## PdSr3 (Pnma)
r²SCAN+rVV10 results
density: 3.98 g/cm³
energy above competing phases: 13 meV/atom
cohesive energy: 2.89 eV/atom
states at Fermi level: 0.55 per eV per atom

## Sn3PdO8 (Cmmm)
r²SCAN+rVV10 results
density: 7.01 g/cm³
energy above competing phases: 25 meV/atom
cohesive energy: 4.70 eV/atom

## chalcopyrite AlCuTe2
r²SCAN+rVV10 results
density: 5.30 g/cm³
energy above competing phases: -33 meV/atom
cohesive energy: 3.60 eV/atom
experimental value: density = 5.5 g/cm³ (chalcopyrite)

## Ga2Al4O9 (C2/m)
r2SCAN results
density: 4.48 g/cm³
energy above competing phases: 10 meV/atom
cohesive energy: 5.93 eV/atom

## Ti3Si4Se (I-4m2)
r2SCAN results
density: 4.59 g/cm³
energy above competing phases: 11 meV/atom
cohesive energy: 5.15 eV/atom
states at Fermi level: 0.29 per eV per atom

## HfC2N4 (Pbcn)
r²SCAN+rVV10 results
density: 4.10 g/cm³
energy above competing phases: 46 meV/atom
cohesive energy: 6.54 eV/atom

## Mo2VN5 (Cmcm)
r²SCAN+rVV10 results
density: 5.71 g/cm³
energy above competing phases: 278 meV/atom
cohesive energy: 5.57 eV/atom
states at Fermi level: 0.42 per eV per atom

## Be3ZnTe4 (I-42m)
r2SCAN results
density: 5.21 g/cm³
energy above competing phases: 10 meV/atom
cohesive energy: 3.22 eV/atom

## Nb2LaN4 (Cmcm)
r2SCAN results
density: 7.23 g/cm³
energy above competing phases: -12 meV/atom
cohesive energy: 6.50 eV/atom
states at Fermi level: 0.19 per eV per atom

## Ge3As2Te6 (C2/m)
rev-vdW-DF2 results
density: 6.11 g/cm³
states at Fermi level: 0.072 per eV per atom
experimental value: Ge3As2Te6 (trigonal, R-3m): density = 6.29 g/cm³ (X-ray density)

## W3ScLaO12 (P-1), ISPIN = 1
r2SCAN results
density: 6.54 g/cm³
cohesive energy: 6.67 eV/atom

## NiCr3Ru4B8O24 (P-1)
r2SCAN results
density: 5.08 g/cm³
energy above competing phases: 30 meV/atom
cohesive energy: 6.02 eV/atom
states at Fermi level: 0.09 per eV per atom

## Ti4Hf4C5As2 (Pmma)
r2SCAN results
density: 9.00 g/cm³
energy above competing phases: 84 meV/atom
cohesive energy: 6.87 eV/atom
states at Fermi level: 0.36 per eV per atom

## K33OF31 (R3m)
r²SCAN+rVV10 results
density: 2.59 g/cm³
energy above competing phases: 28 meV/atom
cohesive energy: 3.79 eV/atom

## PtGe3O8 (P2)
r2SCAN results
density: 7.84 g/cm³
cohesive energy: 4.81 eV/atom

## Ga4Sb3As (P63mc)
r²SCAN+rVV10 results
density: 5.55 g/cm³
energy above competing phases: 28 meV/atom
cohesive energy: 3.17 eV/atom

## Pd2Zr3LiN (Pmma)
r2SCAN results
density: 7.20 g/cm³
energy above competing phases: 146 meV/atom
cohesive energy: 5.34 eV/atom
states at Fermi level: 0.73 per eV per atom

## Au3PdMo7V (P4_2mc)
r2SCAN results
density: 12.51 g/cm³
energy above competing phases: 225 meV/atom
cohesive energy: 4.72 eV/atom
states at Fermi level: 0.61 per eV per atom

## Ta7MoN8 (P-6m2)
r2SCAN results
density: 14.33 g/cm³
energy above competing phases: 31 meV/atom
cohesive energy: 7.45 eV/atom
states at Fermi level: 0.13 per eV per atom

## LuGdO3 (R-3)
r2SCAN results
density: 8.71 g/cm³
energy above competing phases: 49 meV/atom
cohesive energy: 7.09 eV/atom

## LiBaPd (Pnma)
r2SCAN results
density: 5.29 g/cm³
energy above competing phases: 3 meV/atom
cohesive energy: 2.97 eV/atom
states at Fermi level: 0.31 per eV per atom

## AlMgAg3SiO6 (P-6c2)
r2SCAN results
density: 6.23 g/cm³
energy above competing phases: 28 meV/atom
cohesive energy: 4.98 eV/atom

## Ta2Ti7O7N2 (Amm2)
r2SCAN results
density: 7.36 g/cm³
energy above competing phases: 42 meV/atom
cohesive energy: 6.81 eV/atom
states at Fermi level: 0.09 per eV per atom

## EuBO3 (R-3c)
r2SCAN results
density: 5.53 g/cm³
energy above competing phases: 62 meV/atom
cohesive energy: 6.34 eV/atom